Ge(100)-(2×1) saturated with coadsorbed OH and H (one of each per dimer, OH in a same-side arrangement along the row), etch step (*Ge)2(*GeH)Ge(OH) + HF(g) + H2O(g) → (*Ge)2GeF(OH) + *GeH2 + H2O(g) (HF breaking the Ge-Ge dimer bond, with H2O as the proton's relay), the Ge whose 2.51 Å bond is severed, initially bonded to O (1.80 Å) and Ge (2.44, 2.45, 2.51 Å), simulation cell of 1.28 nm² by HSE06-D3(BJ)//r2SCAN+rVV10 (remark: its k-points omit Γ, so the gap may be too wide) → calculated band gap of the thin slab before the reaction step, including surface states 1.77 eV, slab valence band maximum (VBM) including surface states, relative to vacuum, before reaction -5.32 eV, energy of the lowest unoccupied state of the initial slab, referenced to vacuum -3.55 eV, calculated thin-slab band gap including surface states at the transition state 1.65 eV, calculated electronic gap of the thin product slab (surface states included, no gas-phase products present) 1.86 eV, highest occupied eigenvalue of the reacted slab, referenced to the vacuum level, with no gas-phase products present -5.36 eV
α-cristobalite SiO2(101) with 4.9 single silanols per nm², reaction O-SiH(NMe2)2* + NH3 → O-Si(NH2)(NMe2)2* + H2 (co-reactant's ligand exchange; following O-H* + SiH(NMe2)3 → O-SiH(NMe2)2* + HNMe2; the grafted Si is bonded to one O of the surface), 1.63 nm² cell by HSE06-D3(BJ)//r2SCAN+rVV10 → calculated thin-slab band gap including surface states before the reaction 5.27 eV, highest occupied orbital energy E$_{HOMO}$ of the unreacted slab (vacuum level at zero) -6.13 eV, E$_{LUMO}$ of the slab vs. vacuum (before the step) -0.86 eV, calculated band gap of the thin slab at the transition state (surface states included) 5.01 eV, calculated final-state band gap E$_{g}$ of the thin slab (with surface states, without any gas-phase product) 5.19 eV, E$_{HOMO}$ (slab, vs. vacuum, after reaction, any gas product removed) -5.94 eV
Si0.5Ge0.5(100)-(2×1), with one F on each dimer atom, etch step H(g) → H (on the site's neighbour Ge), with the surface's Ge-Ge parted (the first reaction of H• near the Ge-Ge back bond of (*Ge)(*Si)(*SiF)GeF), near the site: one Ge that starts bonded to Si at 2.37, Ge at 2.43, Ge at 2.45 and Ge at 2.45 Å, 1.22 nm² cell by HSE06-D3(BJ)//r2SCAN+rVV10 (remark: its k-points omit Γ, so the gap may be too wide; one random arrangement of the alloy) → calculated band gap of the thin slab before the reaction step, including surface states 1.83 eV, slab valence band maximum (VBM) including surface states, relative to vacuum, before reaction -7.37 eV, energy of the lowest unoccupied state of the initial slab, referenced to vacuum -5.54 eV, calculated band gap of the thin slab with adsorbed products, including surface states 0.94 eV
Si(111)-(2×2) with adatoms, clean, reaction GeCl4(g) → GeCl3* + Cl* (dissociative adsorption; GeCl3 goes to the Si rest atom and Cl to the Si adatom) at an adatom and the nearest rest atom (bare Si and bare Si), in-plane supercell area of 1.54 nm² by HSE06-D3(BJ)//r2SCAN+rVV10 (remark: its k-points omit Γ, so the gap may be too wide) → calculated thin-slab band gap including surface states before the reaction 1.11 eV, highest occupied orbital energy E$_{HOMO}$ of the unreacted slab (vacuum level at zero) -5.27 eV, E$_{LUMO}$ of the slab vs. vacuum (before the step) -4.15 eV, calculated final-state band gap E$_{g}$ of the thin slab (with surface states, without any gas-phase product) 1.03 eV, E$_{HOMO}$ (slab, vs. vacuum, after reaction, any gas product removed) -5.70 eV, energy of the slab's lowest unoccupied state relative to the vacuum level after reaction and removal of any gas-phase product -4.67 eV